1. Mn4GaSi3 in R3: SevenNet-l3i5 (machine-learned potential) ΔEf -0.35 eV atom⁻¹
2. Sc2Co3Si in P6_3/mmc: SCAN (remark: doubtful: it includes the strain energy of another functional's geometry) ΔEf -0.55 eV atom⁻¹